First-principles data

1. orthorhombic CaAgGa$_2$ [Pnma]: r2SCAN σ$_{abs}$/V for a small spherical nanoparticle in water at λ = 400–700 nm 11 μm²/μm³, σ$_{abs}$/V for a small spherical nanoparticle in water at λ = 700–1350 nm 5.7 μm²/μm³
2. hexagonal Zr$_5$Al$_4$ [P6$_3$/mcm]: r2SCAN σ$_{abs}$/V for a small spherical nanoparticle in water at λ = 400–700 nm 15 μm²/μm³, σ$_{abs}$/V for a small spherical nanoparticle in water at λ = 700–1350 nm 5.3 μm²/μm³
3. rhombohedral SrPdAuZn [R3m]: r2SCAN σ$_{abs}$/V for a small spherical nanoparticle in water at λ = 400–700 nm 29 μm²/μm³, σ$_{abs}$/V for a small spherical nanoparticle in water at λ = 700–1350 nm 4.9 μm²/μm³
4. YSc3Rh [Pmmn]: r2SCAN σ$_{abs}$/V for a small spherical nanoparticle in water at λ = 400–700 nm 18 μm²/μm³, σ$_{abs}$/V for a small spherical nanoparticle in water at λ = 700–1350 nm 6.4 μm²/μm³
5. rhombohedral Nd$_2$Zn$_{17}$ [R-3m]: r2SCAN σ$_{abs}$/V for a small spherical nanoparticle in water at λ = 400–700 nm 8.7 μm²/μm³, σ$_{abs}$/V for a small spherical nanoparticle in water at λ = 700–1350 nm 4.2 μm²/μm³
6. tetragonal Ca$_2$RhCu$_3$Ge$_4$ [P-4m2]: r2SCAN σ$_{abs}$/V for a small spherical nanoparticle in water at λ = 400–700 nm 27 μm²/μm³, σ$_{abs}$/V for a small spherical nanoparticle in water at λ = 700–1350 nm 4.0 μm²/μm³
7. monoclinic SrAu$_3$Ge$_2$ [C2/m]: r2SCAN σ$_{abs}$/V for a small spherical nanoparticle in water at λ = 400–700 nm 21 μm²/μm³, σ$_{abs}$/V for a small spherical nanoparticle in water at λ = 700–1350 nm 6.3 μm²/μm³
8. NiCo2Se4 [Fd-3m]: r2SCAN σ$_{abs}$/V for a small spherical nanoparticle in water at λ = 400–700 nm 17 μm²/μm³, σ$_{abs}$/V for a small spherical nanoparticle in water at λ = 700–1350 nm 6.2 μm²/μm³